DFT results

- supported Bi_2 cluster on bare GaAs(110), lowest heaped or upright form: r2SCAN+rVV10 shortest Bi-Bi distance within the cluster 2.94 Å, shortest distance to a surface As atom 2.82 Å, net Bader charge on the cluster 0.12 e, net Hirshfeld spin moment on the cluster 1.8 μB, adhesion energy against the free cluster frozen in this shape (positive if bound) 1.22 eV
- a 4-atom Bi cluster on bare TaC(100), lowest heaped or upright form: r2SCAN+rVV10 shortest Bi-Bi distance within the cluster 2.97 Å, shortest distance to a surface Ta atom 2.98 Å, net Bader charge on the cluster -0.38 e, net Hirshfeld spin moment on the cluster 0.0 μB, adhesion energy against the free cluster frozen in this shape (positive if bound) 3.54 eV